DFT results

| formula | case | method | remark | result |
|---|---|---|---|---|
| Si(100)-(2×1), with one OH and one H on each dimer, and every OH on the same side of the row, then modified (OH replaced by Cl: 0.8 per nm²) | recoil ejection of Cl from the surface, kick along the outward normal to the Cl atom, which has 1 Cl-Si bond to the surface and lies 0.14 Å below the highest atom, 1.18 nm² cell at 0 K, one trajectory after a recoil of 4.953 eV | r2SCAN molecular dynamics | - | ΔE_pot(t = 10.3 fs) 0.84 eV; ΔE_pot(t = 22.3 fs) 1.94 eV; ΔE_pot(t = 35.8 fs) 2.82 eV; ΔE_pot(t = 53.8 fs) 3.60 eV; ΔE_pot(t = 74.8 fs) 3.88 eV |
| adsorbate-free W(100) | one impact of a neutral 15 eV He atom, incident along the normal, on a line that passes 1.29 Å from W at the top and 1.64 Å from W at the top, slab at 0 K, depths below the host's highest atom, negative above it | r2SCAN molecular dynamics | one trajectory, not a mean | ΔE_pot(t = 100.8 fs) 2.17 eV |
| bare Pt(111) | one impact of a neutral 6.8 eV Xe atom, incident at 45° from the normal, on a line that passes 1.30 Å from Pt at the top and 0.93 Å from Pt at the top, slab at 0 K, depths below the host's highest atom, negative above it | r2SCAN molecular dynamics | one trajectory, not a mean | ΔE_pot(t = 128.1 fs) 2.87 eV; ΔE_pot(t = 134.1 fs) 2.66 eV; ΔE_pot(t = 193.7 fs) 1.90 eV; ΔE_pot(t = 250 fs) 1.92 eV; ΔE_pot(t = 305.7 fs) 1.70 eV; ΔE_pot(t = 361.9 fs) 0.95 eV |
| rearranged form of α-cristobalite SiO2(101) with NH2 | recoil ejection of O from the surface, kick along the outward normal to the O atom, which has 2 O-Si bonds to the surface and lies 2.29 Å below the highest atom, 1.63 nm² cell at 0 K, one trajectory after a recoil of 12.33 eV | r2SCAN molecular dynamics | - | ΔE_pot(t = 4.52 fs) 1.78 eV; ΔE_pot(t = 9.71 fs) 5.20 eV; ΔE_pot(t = 15.21 fs) 7.60 eV; ΔE_pot(t = 23.78 fs) 8.90 eV; ΔE_pot(t = 34.28 fs) 9.61 eV; ΔE_pot(t = 44.78 fs) 10.04 eV |
| fluorinated monoclinic HfO2(001), with 7.6 bridging F per nm² | recoil ejection of O from the surface, kick along the outward normal to the O atom, which has 3 O-Hf bonds to the surface and lies 1.71 Å below the highest atom, 1.06 nm² cell at 0 K, one trajectory after a recoil of 12.16 eV | r2SCAN molecular dynamics | - | ΔE_pot(t = 45.47 fs) 9.92 eV; ΔE_pot(t = 58.73 fs) 10.36 eV; ΔE_pot(t = 74.39 fs) 10.71 eV |
| Cl-covered Si0.5Ge0.5(100)(2×1) (two Cl per dimer, one on each atom) | one impact of a neutral 25 eV Ar atom, incident along the normal, on a line that passes 0.53 Å from Cl 2.0 Å above the top and 1.22 Å from Ge at the top, slab at 0 K, depths below the host's highest atom, negative above it | r2SCAN molecular dynamics | one trajectory, not a mean | ΔE_pot(t = 43.2 fs) 3.20 eV; ΔE_pot(t = 55.9 fs) 5.04 eV; ΔE_pot(t = 87.9 fs) 11.55 eV; ΔE_pot(t = 118.9 fs) 13.29 eV; ΔE_pot(t = 133.9 fs) 14.84 eV; ΔE_pot(t = 163.9 fs) 15.30 eV |
| graphite(0001) surface | one impact of a neutral 56 eV Ar atom, incident along the normal, aimed at a point 0.1 Å from the highest C atom, on a line that passes 0.10 Å from C at the top and 1.36 Å from C at the top, slab at 0 K, depths below the host's highest atom, negative above it | r2SCAN molecular dynamics | the total energy wasn't well conserved; one trajectory, not a mean | ΔE_pot(t = 170.4 fs) 16.47 eV; ΔE_pot(t = 414.2 fs) 15.19 eV |
| initially clean Cu(110) with 2.8 Cl atoms added per nm² | recoil ejection of Cl from the surface, kick along the outward normal to the Cl atom, which has 2 Cl-Cu bonds to the surface and is outermost, 0.72 nm² cell at 0 K, one trajectory after a recoil of 4.061 eV | r2SCAN molecular dynamics | - | ΔE_pot(t = 13 fs) 0.82 eV; ΔE_pot(t = 24.46 fs) 1.68 eV; ΔE_pot(t = 41.22 fs) 2.49 eV; ΔE_pot(t = 62.52 fs) 3.03 eV; ΔE_pot(t = 84.13 fs) 3.29 eV; ΔE_pot(t = 115.39 fs) 3.41 eV |